Task: estimate the TASK result for Cs2SrPbCl6 (Fm-3m).
Answer: directional harmonic mean hole mass ⟨1/m_h*⟩⁻¹ 0.975 mₑ

Task: estimate the DFT (LDA) result for trigonal InHgCsBr6 (No. 149) (remark: doubtful).
Answer: directional harmonic mean hole mass ⟨1/m_h*⟩⁻¹ 2.716 mₑ

Q: What does DFT (r2SCAN) give for monoclinic ScInNa2SeS3 (No. 6)?
A: The directional harmonic mean hole mass ⟨1/m_h*⟩⁻¹ is 0.574 mₑ.

Q: What does DFT (r2SCAN) give for orthorhombic Cu2SiS2Te (No. 44)?
A: The directional harmonic mean hole mass ⟨1/m_h*⟩⁻¹ is 0.369 mₑ.